Computed values

BaLaPd₂Sb₂ (P-3m1, #164)
functional: r2SCAN
rigidity modulus: 28 GPa
Young's modulus E: 73 GPa

CaO₈V₃ (P2₁/m, #11)
functional: r2SCAN+U
rigidity modulus: 46 GPa
Young's modulus E: 110 GPa

Fe₈MnTa₃ (P3m1, #156)
functional: r2SCAN
rigidity modulus: 105 GPa
Young's modulus E: 264 GPa

C₂NbTi₃Tl₂ (P3m1, #156)
functional: r2SCAN+rVV10
rigidity modulus: 95 GPa
Young's modulus E: 233 GPa

MnSb2O4 (P42/mbc)
functional: r2SCAN
rigidity modulus: 17 GPa
Young's modulus E: 46 GPa

Co₄LaTh (F-43m, #216)
functional: PBEsol
rigidity modulus: 38 GPa
Young's modulus E: 104 GPa

Si₂Y₃ (P4/mbm, #127)
functional: r2SCAN
rigidity modulus: 57 GPa
Young's modulus E: 138 GPa

cubic O₃Y₂
functional: r2SCAN+U+rVV10
rigidity modulus: 66 GPa
Young's modulus E: 173 GPa
expt.: shear modulus = 65.9 GPa (ceramic, dynamic elastic sphere resonance), Young's modulus = 175 GPa (bixbyite)